- Ba2PtAuZn in P21/m: r2SCAN R at λ = 450 nm 41 %, R at λ = 550 nm 44 %, R at λ = 633 nm 48 %, R at λ = 650 nm 50 %
- monoclinic C$_{12}$H$_{12}$FeN$_{10}$O$_{2}$ in P2$_{1}$/c: r2SCAN+rVV10 3d-projected electron count per Fe site in the occupied bands 6.5, centroid of the occupied Fe 3d PDOS (E$_{VBM}$ = 0) -0.77 eV, 2p-projected electron count per C site in the occupied bands 2.5, centroid of the occupied C 2p PDOS (E$_{VBM}$ = 0) -6.21 eV, 2p-projected electron count per O site in the occupied bands 5.0, centroid of the occupied O 2p PDOS (E$_{VBM}$ = 0) -6.13 eV
- monoclinic GaNa$_{3}$S$_{3}$ in P2$_{1}$/c: r2SCAN E$_{f}$ -1.23 eV per atom
- NiTa4S8 in P63/mmc: r2SCAN Ni 3d contribution to N(E$_{F}$) in states per eV per Ni atom 0.26, Ta 5d contribution to N(E$_{F}$) in states per eV per Ta atom 0.58, S 3p contribution to N(E$_{F}$) in states per eV per S atom 0.090
- tetragonal AuNi$_{3}$Sb$_{4}$Sr$_{2}$ in P-4m2: r2SCAN imaginary dielectric function ε$_{2}$ (interband only) at 0.5 eV 60, imaginary dielectric function ε$_{2}$ (interband only) at 0.75 eV 41, imaginary dielectric function ε$_{2}$ (interband only) at 1 eV 26, imaginary dielectric function ε$_{2}$ (interband only) at 1.25 eV 18, imaginary dielectric function ε$_{2}$ (interband only) at 1.5 eV 13, imaginary dielectric function ε$_{2}$ (interband only) at 2 eV 8.5
- monoclinic La$_{2}$O$_{6}$RhSc in P2$_{1}$/c: r2SCAN effective mass of holes in the b direction 3.1 mₑ, hole eff. mass (7° from c) 3.9 mₑ, hole effective mass at 7° from the normal to the bc plane 4.8 mₑ
- tetragonal FeGeO$_{4}$Zn in P4$_{1}$22: r2SCAN+U 4p-projected electron count per Ge site in the occupied bands 0.9, centroid of the occupied Ge 4p PDOS (E$_{VBM}$ = 0) -6.52 eV, 2p-projected electron count per O site in the occupied bands 5.2, centroid of the occupied O 2p PDOS (E$_{VBM}$ = 0) -4.63 eV
- orthorhombic Ga$_{4}$LaNi$_{2}$ in Pnma: r2SCAN volume per atom 16.9 Å³/atom
- triclinic CuFNbO$_{3}$ in P-1: r2SCAN shifted to the HSE06 gap long-wavelength refractive index 1.97, high-frequency dielectric constant 3.88, real part of the complex refractive index at 589 nm 2.01, long-wavelength Δn 0.247, birefringence at a wavelength of 589 nm 0.270, Abbe number (ν$_{d}$) 31
- tetragonal IrMgNbO$_{6}$ in P4$_{2}$nm: HSE06 computed band gap E$_{g}$ 1.57 eV
- C10H10Li2O8S2 in P21/c: r2SCAN+rVV10 splitting of the top two valence bands 0.11 eV
- tetragonal AlIr$_{2}$Ni$_{2}$Ti$_{2}$Zn in P-4m2: r2SCAN imaginary dielectric function ε$_{2}$ (interband only) at 0.5 eV 35, imaginary dielectric function ε$_{2}$ (interband only) at 0.75 eV 23, imaginary dielectric function ε$_{2}$ (interband only) at 1 eV 20, imaginary dielectric function ε$_{2}$ (interband only) at 1.25 eV 22, imaginary dielectric function ε$_{2}$ (interband only) at 1.5 eV 27, imaginary dielectric function ε$_{2}$ (interband only) at 2 eV 25
- trigonal Sb$_{4}$SnTe$_{7}$ in P-3m1: r2SCAN+rVV10 G-modulus 21.7 GPa, Young's modulus 53.6 GPa, Poisson ratio (ν) 0.23, volumetric mass density 6.36 g/cc, bulk modulus B 31.4 GPa, Ranganathan–Ostoja-Starzewski anisotropy index 1.7
- La2Ni4Ge3Sb in P4mm: r2SCAN CIELAB lightness 71, a* value 2, colour coordinate b* 6, C* value in CIELAB color space 6
- hexagonal B$_{6}$Hf$_{2}$Zr in P6/mmm: r2SCAN Hf 5d contribution to N(E$_{F}$) in states per eV per Hf atom 0.17, Zr 4d contribution to N(E$_{F}$) in states per eV per Zr atom 0.19, B 2p contribution to N(E$_{F}$) in states per eV per B atom 0.032
- Sc2FeCu in Fm-3m: r2SCAN DOS(E$_{F}$) 0.93 per eV per atom
- trigonal triniobium octachloride in P-3m1: HSE06 magnitude of the largest Nb magnetic moment within atomic spheres 0.18 Bohr magnetons
- monoclinic SbZn$_{2}$ in C2/m: r2SCAN unscreened Drude plasma energy 6.82 eV, lowest bare plasma energy over all polarisations 4.62 eV, lowest plasmon energy 13.51 eV, negative of the ratio of the real to the imaginary part of the permittivity at 633 nm 0.28, solar absorptance of an opaque sample 29 %, visible light transmission (VLT) through a 10 nm film 14 %
- CoFeZrGe$_2$ in I$\bar{4}$m2: r2SCAN 4d-projected electron count per Zr site in the occupied bands 3.2, centre of gravity of the occupied Zr 4d states with respect to the Fermi energy -2.58 eV, 3d-projected electron count per Fe site in the occupied bands 6.7, centre of gravity of the occupied Fe 3d states with respect to the Fermi energy -3.22 eV, 3d-projected electron count per Co site in the occupied bands 7.9, centre of gravity of the occupied Co 3d states with respect to the Fermi energy -2.47 eV
- SrCaV2O6 in Pmc21: r2SCAN+U V–O nearest-neighbor distance 1.85 Å, Ca–O nearest-neighbor distance 2.40 Å, Sr–O nearest-neighbor distance 2.51 Å
- monoclinic In$_{2}$Sr$_{3}$Zn$_{2}$ in C2/m: r2SCAN unscreened Drude plasma energy 3.28 eV, lowest bare plasma energy over all polarisations 2.06 eV, lowest plasmon energy 10.09 eV, negative of the ratio of the real to the imaginary part of the permittivity at 633 nm 0.84, solar absorptance of an opaque sample 38 %, visible light transmission (VLT) through a 10 nm film 43 %
- tetragonal Ga$_{2}$Ta$_{3}$ in P4/mbm: r2SCAN R at λ = 450 nm 46 %, R at λ = 550 nm 47 %, R at λ = 633 nm 50 %, R at λ = 650 nm 50 %
- MgZnAl14 in Amm2: r2SCAN 3d-projected electron count per Zn site in the occupied bands 9.9, centre of gravity of the occupied Zn 3d states with respect to the Fermi energy -7.85 eV, 3p-projected electron count per Al site in the occupied bands 2.1, centre of gravity of the occupied Al 3p states with respect to the Fermi energy -4.43 eV
- cubic CoGeSn in F-43m: r2SCAN volume per atom 17.0 Å³/atom